{"compound": "slab model of the orthorhombic Pca21 HfO2 (111) surface (free-standing, 5 cation layers)", "system": "in-plane lattice biaxially strained by -1.5%, c is the polar axis, negative face decorated with H⁺ and positive face with OH⁻, each at 1 per 44 Å²", "method": "r2SCAN+rVV10", "remark": "not checked against measurements; sensitive to the arrangement of H; the k-mesh can miss a band edge", "electron affinity (from the bulk band edge, polarization's positive face) [eV]": 1.95, "electron affinity (from the bulk band edge, polarization's negative face) [eV]": 1.64}